Simulation summary

Q: What does harmonic transition-state theory on r²SCAN+rVV10//rev-vdW-DF2 give for the reaction cyclo[CH(CH(CH3)2)CH2CH2CH(CH3)CH2CH2]* → cyclo[C(CH(CH3)2)CH2CH2CH(CH3)CH2CH2]* + H* on Ru(0001) (remark: the same calculation in rev-vdW-DF2 missed its lab check on barriers)?
A: The log10 of the forward rate constant in s⁻¹ (200 °C) is 4.3, the log10 of the forward rate constant in s⁻¹ (300 °C) is 5.8, the log10 of the forward rate constant in s⁻¹ (400 °C) is 6.9, the log10 of the backward rate constant in s⁻¹ (300 °C, per site at unit coverages) is 5.9 and the log10 of the reaction probability per collision from the gas (300 °C) is 0.0.

Q: What does harmonic transition-state theory on optB88-vdW//rev-vdW-DF2 give for the reaction of adsorbed cyclo[CCH$_{2}$CH$_{2}$CHCHCH$_{2}$CH$_{2}$CH] with adsorbed O to adsorbed cyclo[CCH$_{2}$CH$_{2}$CHCHCHCH$_{2}$CH] and OH on Rh(211) (remark: the same calculation in rev-vdW-DF2 missed its lab check on barriers; a lower path, on which other bonds change too, may exist)?
A: The log10 of the forward rate constant in s⁻¹ (200 °C, per site at unit coverages) is -2.7, the log10 of the forward rate constant in s⁻¹ (300 °C, per site at unit coverages) is -0.1, the log10 of the forward rate constant in s⁻¹ (400 °C, per site at unit coverages) is 1.8 and the log10 of the backward rate constant in s⁻¹ (300 °C, per site at unit coverages) is -3.8.

Task: estimate the harmonic transition-state theory on optB88-vdW//rev-vdW-DF2 result for NH$_{3}$* → NH$_{2}$* + H* on Mo(110) precovered with 8.0 O/nm² (surface cell area 1.12 nm²) (remark: the same calculation in rev-vdW-DF2 missed its lab check on clean surfaces' barriers).
Answer: log10 of the forward rate constant in s⁻¹ (200 °C) 2.9, log10 of the forward rate constant in s⁻¹ (300 °C) 4.6, log10 of the forward rate constant in s⁻¹ (400 °C) 5.7 and log10 of the backward rate constant in s⁻¹ (300 °C, per site at unit coverages) 1.9

Q: What does harmonic transition-state theory on RPBE//rev-vdW-DF2 give for the IrCl3 + Si → IrCl2 + SiCl reaction with all species adsorbed on Ir(111) (remark: the barrier may be too low, as DFT didn't follow the whole path; a lower minimum lies just before the saddle)?
A: The log10 of the forward rate constant in s⁻¹ (200 °C, per site at unit coverages) is 11.9, the log10 of the forward rate constant in s⁻¹ (300 °C, per site at unit coverages) is 12.0 and the log10 of the forward rate constant in s⁻¹ (400 °C, per site at unit coverages) is 12.0.

Task: estimate the harmonic transition-state theory on optB88-vdW//rev-vdW-DF2 result for SiH$_{2}$CH$_{3}$(ads) → CH$_{3}$(ads) + SiH$_{2}$(ads) on C49-TiSi$_{2}$(021) (Si termination, a < c < b) (remark: the same calculation in rev-vdW-DF2 missed its lab check on barriers).
Answer: log10 of the forward rate constant in s⁻¹ (200 °C) -2.9, log10 of the forward rate constant in s⁻¹ (300 °C) -0.2, log10 of the forward rate constant in s⁻¹ (400 °C) 1.7 and log10 of the backward rate constant in s⁻¹ (300 °C, per site at unit coverages) 0.8

Task: estimate the harmonic transition-state theory on optB88-vdW//rev-vdW-DF2 result for the reaction SiHOH* → OH* + SiH* on Si-terminated hexagonal MoSi2(10-11) (remark: the same calculation in rev-vdW-DF2 missed its lab check on barriers).
Answer: log10 of the forward rate constant in s⁻¹ (200 °C) 10.6, log10 of the forward rate constant in s⁻¹ (300 °C) 11.0, log10 of the forward rate constant in s⁻¹ (400 °C) 11.3 and log10 of the backward rate constant in s⁻¹ (300 °C, per site at unit coverages) 8.4

Q: What does harmonic transition-state theory on optB88-vdW//rev-vdW-DF2 give for the surface reaction cyclo[CH(SiH)CHCHCHCH](ads) → cyclo[CH(Si)CHCHCHCH](ads) + H(ads) on NiSi(111) with mixed Ni/Si termination (remark: the same calculation in rev-vdW-DF2 missed its lab check on barriers; the saddle is mainly another motion than the bond's breaking)?
A: The log10 of the forward rate constant in s⁻¹ (200 °C) is 8.2, the log10 of the forward rate constant in s⁻¹ (300 °C) is 9.2, the log10 of the forward rate constant in s⁻¹ (400 °C) is 9.9 and the log10 of the backward rate constant in s⁻¹ (300 °C, per site at unit coverages) is 2.8.

Q: What does harmonic transition-state theory on RPBE//rev-vdW-DF2 give for the Al(CH$_{3}$)ClF* → AlClF* + CH$_{3}$* reaction on aluminum-terminated γ-TiAl(110)?
A: The log10 of the forward rate constant in s⁻¹ (200 °C) is 6.4, the log10 of the forward rate constant in s⁻¹ (300 °C) is 7.5, the log10 of the forward rate constant in s⁻¹ (400 °C) is 8.3, the log10 of the backward rate constant in s⁻¹ (300 °C, per site at unit coverages) is 9.4 and the log10 of the reaction probability per collision from the gas (300 °C) is -0.8.

Task: estimate the harmonic transition-state theory on optB88-vdW//rev-vdW-DF2 result for the reaction SiCl2* → SiCl* + Cl* on Si-terminated ZrSi2(021) (axes c < a < b) (remark: the same calculation in rev-vdW-DF2 missed its lab check on barriers; the saddle is mainly another motion than the bond's breaking).
Answer: log10 of the forward rate constant in s⁻¹ (200 °C) 9.5, log10 of the forward rate constant in s⁻¹ (300 °C) 10.0, log10 of the forward rate constant in s⁻¹ (400 °C) 10.3, log10 of the backward rate constant in s⁻¹ (300 °C, per site at unit coverages) 3.4 and log10 of the reaction probability per collision from the gas (300 °C) 0.0

Q: What does harmonic transition-state theory on r²SCAN+rVV10//rev-vdW-DF2 give for the Cl-elimination step SiCl$_{3}$N(C(CH$_{3}$)(NCH$_{3}$))(CH$_{3}$)(ad) → SiCl$_{2}$N(C(CH$_{3}$)(NCH$_{3}$))(CH$_{3}$)(ad) + Cl(ad) on the Ru/Si termination of CsCl-structure RuSi(110) (remark: the same calculation in rev-vdW-DF2 missed its lab check on barriers; an adsorbed state has a lower form, perhaps behind a barrier; a lower, chelated state may have been missed)?
A: The log10 of the forward rate constant in s⁻¹ (200 °C) is 3.4, the log10 of the forward rate constant in s⁻¹ (300 °C) is 4.9 and the log10 of the forward rate constant in s⁻¹ (400 °C) is 6.0.

Q: What does harmonic transition-state theory on r²SCAN+rVV10//rev-vdW-DF2 give for the elementary step Ti(CH$_{3}$)$_{2}$Cl$_{2}$* + * → Ti(CH$_{3}$)Cl$_{2}$* + CH$_{3}$* on Al-terminated Al$_{3}$Ti(110) (remark: the same calculation in rev-vdW-DF2 missed its lab check on barriers; the saddle has no imaginary mode on a rigid slab)?
A: The log10 of the forward rate constant in s⁻¹ (200 °C) is 8.0, the log10 of the forward rate constant in s⁻¹ (300 °C) is 9.1 and the log10 of the forward rate constant in s⁻¹ (400 °C) is 9.8.

Q: What does harmonic transition-state theory on optB88-vdW//rev-vdW-DF2 give for the elementary step CH$_{3}$N(CH$_{2}$)CH$_{3}$* + * → N(CH$_{3}$)$_{2}$* + CH$_{2}$* on Al-terminated Al$_{3}$Ta(110) (remark: the same calculation in rev-vdW-DF2 missed its lab check on barriers)?
A: The log10 of the forward rate constant in s⁻¹ (200 °C) is -1.3, the log10 of the forward rate constant in s⁻¹ (300 °C) is 1.4, the log10 of the forward rate constant in s⁻¹ (400 °C) is 3.3 and the log10 of the backward rate constant in s⁻¹ (300 °C, per site at unit coverages) is -3.6.